Computed values

Calculations on As substituting for Te (site 1 of 2) in Pt4SSe5Te2 (P3m1) (1 in 6) with rVV10 yield a substitution energy of 0.0 eV.
With PET-OMAD-S (machine-learned potential), we obtain for the point defect Sc$_\text{Y}$ (8-fold site) in hexagonal Y$_5$Ge$_3$O (P6$_3$/mcm, no. 193) (site fraction 1/20) a substitution energy of -0.1 eV.
With MACE-MPA-0 (machine-learned potential), we obtain for P substituting for N in Sr3MnN3 (P63/m) (1 in 12) a substitution energy of 0.6 eV.
With PBEsol, we obtain for the point defect S$_\text{O}$ (site 1 of 2) in rhombohedral MgAl$_2$TiO$_6$ (R3, no. 146) (site fraction 1/24) (remark: doubtful: the cell isn't fully relaxed) a substitution energy of 5.2 eV.
With PBEsol, we obtain for the point defect P$_\text{S}$ in orthorhombic KHS (potassium sulfhydrate) (Cmcm, no. 63) (site fraction 1/8) a substitution energy of 2.8 eV.
With PBEsol, we obtain for the point defect Mn$_\text{Zr}$ in hexagonal Zr$_3$Ta$_2$Ge$_3$ (P6$_3$/mcm, no. 193) (site fraction 1/12) a substitution energy of 2.0 eV.
Calculations on the point defect Te$_\text{Se}$ (3-fold site) in monoclinic Se$_2$Cl (C2/m, no. 12) (site fraction 1/24) with HSE06+D3(BJ) (remark: doubtful: it includes the strain energy of another functional's geometry) yield a substitution energy of -0.2 eV.
Calculations on the point defect Au$_\text{Co}$ in D019 WCo$_3$ (site fraction 1/18) with BEEF-vdW (remark: doubtful: it includes the strain energy of another functional's geometry) yield a substitution energy of 1.7 eV.
With r2SCAN, we obtain for the point defect Ga$_\text{Hg}$ in cubic MgHg$_3$Te$_4$ (P-43m, no. 215) (site fraction 1/12) (remark: doubtful) a substitution energy of 0.0 eV.
Calculations on the point defect Si$_\text{Ge}$ (9-fold site) in triclinic Ta$_4$Pt$_5$Ge$_5$ (P1, no. 1) (site fraction 1/10) with SevenNet-l3i5+D3(BJ) (machine-learned potential) yield a substitution energy of -0.3 eV.
Calculations on Zn substituting for Pd (4-fold site) in YPd3Al2 (P63/mmc) (1 in 24) with mBEEF (remark: doubtful: it includes the strain energy of another functional's geometry) yield a substitution energy of 1.6 eV.
Calculations on the point defect Au$_\text{Ag}$ (3-fold site) in monoclinic Ag$_3$SiF$_7$ (Cm, no. 8) (site fraction 1/9) with r2SCAN (remark: doubtful: it includes the strain energy of another functional's geometry) yield a substitution energy of 1.3 eV.